Calculations on Sc2In2GaN5 [R3m] with PET-OMat-S+D3(BJ) (machine-learned potential) yield a G_H of 106.3 GPa, a Hill Young's modulus E_H of 268.9 GPa, a stiffness matrix element C11 of 356.6 GPa, a stiffness matrix element C12 of 128.0 GPa, a stiffness matrix element C13 of 94.07 GPa and a stiffness matrix element C33 of 371.6 GPa.
Calculations on Sc2IrNi2Pt [C2/m] with LDA yield a mean density of states in a window of roughly ±0.4 eV centred on E_F of 0.841 states/eV per atom.